Computed values

arsenopyrite-type RuSbS, under uniaxial strain of +1.5% in the [010] direction, other dimensions fixed by DFT-PBEsol => conduction-band effective mass 0.65 m_0
BaPbTi₂O₆ (space group I4mm) by DFT-PBEsol => cell length a 5.555 Å, lattice constant c 8.224 Å, density ρ 7.017 g/cm3, ⟨d_NN⟩ 2.042 Å
GeSnN₂ (space group R3̄m) by DFT (r2SCAN) => computed energy band gap 0.00 eV
VSnS₄ (space group P3m1), -2.25% biaxial strain in (0001), no Poisson relaxation by DFT-PBEsol => computed energy band gap 0.00 eV
Ti₃GeO₈ (space group P2) by DFT-PBEsol => ΔH_f -2.78 eV per atom
antifluorite Mg₂Pb by DFT-PBE => frequency of the lowest Γ-point optical mode (negative values denote imaginary frequencies) 164.7 cm^-1
Ge3Si2 (space group R-3m), +2.4% biaxial strain in the (0001) plane, other dimensions held by GFN1-xTB (tight binding) => computed smallest valence-to-conduction band gap at the same k-point 0.260 eV
PbSn₂C₃ (space group P3m1), -2% uniaxial deformation along [0001] by DFT-PBEsol => strain-induced change in total energy 5.513 meV atom⁻¹, uniaxial normal stress (compression negative) -5.087 GPa
CoAl (space group P3m1) by DFT (r2SCAN) => density of states N(E) averaged over approximately E_F ± 0.2 eV 0.727 states/eV per atom, average electron speed at the Fermi level 2.734 10⁵ m/s, spin polarisation in the vicinity of the Fermi level -57.38 %, maximum local spin moment 1.711 Bohr magnetons
HfNbCr₂Mo₄ (space group P4/mmm), +1% uniaxial deformation along [001] by DFT (r2SCAN) => cell length a 4.411 Å, lattice constant c 6.328 Å, density ρ 10.24 g/cm3, ⟨d_NN⟩ 2.705 Å, distance from niobium to the closest atom in its first coordination shell 2.696 Å, distance from Nb to its farthest first-shell neighbor 2.696 Å
La₂GeBr₂, 2D form, strained +2.4% along both in-plane axes by DFT (LDA) => E_vac − E_CBM 4.35 eV
Hf₂WMoN₄ (space group C2/m), 3 GPa by DFT-PBE => cell volume per atom 10.8 A^3/atom